Simulation summary

Crystal  System  Functional  Remark  Result
α-cristobalite SiO2(101) surface with 4.9 NH2/nm²  band of the symmetric N-H stretch of hydrogen-bonded NH2 bonded to Si (one mode per cell) at the reacting site after the step N-H* + Hf(NEtMe)4 → N-Hf(NEtMe)3* + HNEtMe, lateral cell size 1.6 nm²  r2SCAN+rVV10  such values missed their lab check in r2SCAN+rVV10; one of several forms of this termination; the product may have lower forms  vibrational frequency in the harmonic approximation 3412 cm^-1; harmonic wavenumber with deuterium substituted for hydrogen 2470 cm^-1
H-saturated Si(100)-2×1 (two H per dimer, one on each Si)  band of the Si-H stretch of SiH bonded to three Si (one mode per cell) at the reacting site before the step Si-H* + AlMe3 → Si-AlMe2* + CH4, lateral cell size 1.2 nm²  rev-vdW-DF2  -  vibrational frequency in the harmonic approximation 2081 cm^-1
β-Si3N4(0001) with surface densities of 6.0 nm⁻² for NH2 and 6.0 nm⁻² for NH  band of the bend of NH bonded to two Si (one mode per cell) at the reacting site after the step N-MoF5* + N2H4 → N-MoF4(NHNH2)* + HF (earlier: MoF6 binds at N-H and loses F as HF; one surface proton had also moved), lateral cell size 1.5 nm²  rev-vdW-DF2  such values missed their lab check in r2SCAN+rVV10; the product may have lower forms  vibrational frequency in the harmonic approximation 1150 cm^-1
amorphous Al2O3 with 7.2 OH/nm²  band of the O-H stretch of OH bonded to Al (3 modes per cell), lateral cell size 1.1 nm²  r2SCAN+rVV10  such values missed their lab check in r2SCAN+rVV10; one small patch, and a learned potential made the glass  harmonic vibrational frequency (intensity-weighted average) 3870 cm^-1; Morse estimate of the anharmonic vibrational wave number 3685 cm^-1; harmonic wavenumber with deuterium substituted for hydrogen 2818 cm^-1